r2SCAN run on monoclinic Ba₂CuH₆O₆ (P2₁/c, No. 14), (010) face, H termination above a half-occupied layer of O₄H₂ and BaH, from the bulk band edges finished: electron affinity = 2.70 eV
r²SCAN with HSE06 band edges run on cubic AsRuV (F-43m, No. 216), Ge-on-As substitution (Ge_As), in the growth that favours it most finished: E_form at the VBM (q = 0) = 1.34 eV, E_form at the VBM (q = -1) = 1.35 eV
r²SCAN+rVV10 run on Nd2(C2O4)3·6H2O (P-1), (01-1) surface, ending in half a plane of C2H4 over O finished: E_surf = 0.79 J m⁻²
r2SCAN run on SmIr2Si2 (I4/mmm), dilute B solute on Si's site (remark: with a chemical potential of -1.43 eV for the replaced atom) finished: heat of solution with respect to the pure elemental solute = -0.12 eV
r²SCAN+rVV10 with HSE06 band edges run on orthorhombic AlGaSe₅Sr₂ (Cmc2₁, No. 36), vacancy on the Ga sublattice (V_Ga) (remark: further charges may be stable) finished: (3+/1+) transition level above the valence band = 0.47 eV, (3+/1+) transition level below the conduction band = 1.80 eV, (1+/1-) transition level above the valence band = 0.65 eV, (1+/1-) transition level below the conduction band = 1.62 eV, (2-/3-) triple acceptor level above the valence band = 1.60 eV, (2-/3-) triple acceptor level below the conduction band = 0.67 eV
r²SCAN+U+rVV10 run on orthorhombic BrCrO (Pmmn, No. 59), (001) face, Br termination above Cr finished: E_surf = 0.14 J m⁻²
HSE06 run on Ba2Sr2Bi2O (I4/mmm), (100) surface, ending in Ba2Sr2Bi2O over Ba2Sr2Bi2O, from the bulk band edges finished: electron affinity = 2.32 eV
r2SCAN run on trigonal Ca₁₀O₂₄P₆Te (P-3, No. 147), (01-11) face, O termination above Ca and O finished: outward relaxation of surface O atoms relative to the slab center = 0.01 Å
HSE06 run on orthorhombic BeCd₂O₃ (Cmc2₁, No. 36), Cl-on-O substitution (Cl_O), site 8b at 0.14 0.19 0.55 (remark: further charges may be stable) finished: (1+/0) donor level above the valence band = 2.12 eV, (1+/0) donor level below the conduction band = 0.03 eV
r2SCAN run on Hf3GeO8 (P-43m), (100) surface, ending in 2 O over HfGe, from the bulk band edges finished: E_vac − E_VBM = 7.97 eV
r2SCAN run on AlB2-type B₂Mn (P6/mmm, No. 191), (0001) face, a half-occupied layer of Mn termination above 2 B finished: directionally averaged tensile surface stress = -0.4 N/m
DD-RSH-CAM run on Mg3ZnO4 (P-43m), O vacancy (remark: further charges may be stable) finished: (2+/1+) double donor level above the valence band = 3.54 eV, (2+/1+) double donor level below the conduction band = 2.94 eV, (1+/0) donor level above the valence band = 4.27 eV, (1+/0) donor level below the conduction band = 2.22 eV
r²SCAN with HSE06 band edges run on tetragonal O₄SiZr (I4₁/amd, No. 141), antisite Si on the Zr sublattice (Si_Zr), in the growth that favours it most finished: E_form at the VBM (q = +3) = 2.17 eV, E_form at the VBM (q = +1) = 3.42 eV, E_form at the VBM (q = 0) = 4.51 eV, E_form at the VBM (q = -1) = 9.56 eV, E_form at the VBM (q = -2) = 15.00 eV
r²SCAN with HSE06 band edges run on triclinic FO₁₇Pr₅Se₃Si₂ (P-1, No. 2), native O interstitial (Oᵢ) (remark: further charges may be stable; 4f levels left out) finished: (0/2-) transition level above the valence band = 3.05 eV, (0/2-) transition level below the conduction band = 2.53 eV
r²SCAN with HSE06 band edges run on rhombohedral ErKO₂ (R-3m, No. 166), C-on-O substitution (C_O) (remark: further charges may be stable) finished: emission linewidth at 300 K for hole capture by the -1 charge state = 0.58 eV
HSE06 run on orthorhombic CCsNS (Pnma, No. 62), (001) face, S termination above Cs, from the bulk band edges finished: E_vac − E_VBM = 6.13 eV
r2SCAN run on tetragonal MgN₂Ti (I4₁/amd, No. 141), (001) face, N termination above MgTi, from the bulk band edges finished: electron affinity = 4.31 eV
r²SCAN with HSE06 band edges run on orthorhombic Cd₃MgO₄ (Pmmm, No. 47) finished: p-type Fermi-level pinning energy relative to the valence band maximum = 0.46 eV, n-type doping limit (E_CBM − E_F) = -1.01 eV
r2SCAN run on Bi14MoO24 (P1), (112) surface, ending in BiO over Bi2O2 and Bi2O4 and, on the other side, ending in BiO over Bi2O2 and BiO3 finished: mean surface energy γ = 0.25 J m⁻², mean tensile surface stress τ (in-plane average) = 0.2 N/m
HSE06 run on cubic AuCr₄InS₈ (F-43m, No. 216), (100) face, a half-occupied layer of Au termination above 2 S, from the bulk band edges finished: E_vac − E_VBM = 6.04 eV
r2SCAN run on PaC2 (I4/mmm), (110) surface, ending in PaC2 over PaC2 finished: directionally averaged tensile surface stress = 1.9 N/m
r²SCAN with HSE06 band edges run on orthorhombic Ag₂O₃ (Fdd2, No. 43), vacancy on the O sublattice (V_O), site 16b at 0.02 0.33 0.12, in equilibrium with the phases into which the crystal would decompose (remark: further charges may be stable) finished: E_form at the VBM (q = +2) = -1.37 eV, E_form at the VBM (q = +1) = -0.47 eV
r2SCAN run on monoclinic Al₄Gd₄O₁₁ (Pm, No. 6), (010) face, a half-occupied layer of Gd₂O termination above 2 O finished: E_surf = 1.62 J m⁻²
HSE06 run on triclinic O₁₁P₄Zn (P-1, No. 2), (01-1) face, O (out of 3 O) termination above 2 O (out of 3 O) and O, from the bulk band edges finished: electron affinity = 3.54 eV
r2SCAN run on orthorhombic CdSSe₄Zn₄ (Imm2, No. 44), (100) face, CdSSe4Zn4 termination above CdSSe4Zn4, from the bulk band edges finished: electron affinity = 4.24 eV
r²SCAN+rVV10 run on orthorhombic Ca₂NiSr (Cmcm, No. 63) finished: shortest Ca–Ni distance = 2.96 Å, shortest Sr–Ni distance = 3.03 Å
r2SCAN run on tetragonal BeCd₄S₅ (I-4, No. 82), (210) face, S termination above Cd₄BeS₃, from the bulk band edges finished: electron affinity = 4.34 eV
HSE06 run on orthorhombic InLaO₃, native O interstitial (Oᵢ) finished: (2+/1+) double donor level above the valence band = 0.18 eV, (2+/1+) double donor level below the conduction band = 4.12 eV, (1+/0) donor level above the valence band = 0.63 eV, (1+/0) donor level below the conduction band = 3.67 eV, (0/2-) transition level above the valence band = 2.34 eV, (0/2-) transition level below the conduction band = 1.97 eV
r2SCAN run on cubic BN₃Zr₄ (Pm-3m, No. 221), dilute Ca-on-Zr substitution (Ca_Zr) finished: dissolution enthalpy under solute-saturated conditions = 0.30 eV, solute relaxation volume = 4.0 Å³ per solute atom
HSE06 run on Ba2PtZrO6 (Fm-3m), La on Ba's site (remark: further charges may be stable) finished: (1+/0) donor level above the valence band = 2.81 eV, (1+/0) donor level below the conduction band = 0.50 eV
r²SCAN with HSE06 band edges run on rock salt CaO, Y-on-Ca substitution (Y_Ca) (remark: further charges may be stable) finished: (1+/0) donor level above the valence band = 5.27 eV, (1+/0) donor level below the conduction band = 0.04 eV
r²SCAN+rVV10 with HSE06 band edges run on monoclinic Rb₂ScTbTe₄ (P2/m, No. 10), Ce-on-Tb substitution (Ce_Tb) finished: number of unpaired spins in the +1 charge state (4f electrons not counted) = 0.00, number of unpaired spins in the 0 charge state (4f electrons not counted) = 1